Simulation summary

formula, space group, case, functional, remark, isotropic ²⁷Al HFCC [MHz], ²⁷Al dipolar hyperfine coupling b (A∥ = a_iso + 2b) [MHz]
wurtzite AlN, P63mc, "Sr on Al's site, charge 0, spin 1/2, about Cs symmetry, nucleus: Al with 4 N at 1.86 to 1.93 Å, 1.93 Å from the atom with the most spin", DD-PBE0 on HSE06 geometries, the isotropic part lacks core polarization, -19.3, 0.80
alpha-Al2O3, R-3c, "interstitial Pt, charge +1, spin 1/2, about C1 symmetry, nucleus: Al with 4 O at 1.75 to 1.95 Å and 1 Pt at 2.19 Å, 2.19 Å from the atom with the most spin", PBEsol on HSE06 geometries, the isotropic part lacks core polarization, -24.0, -0.13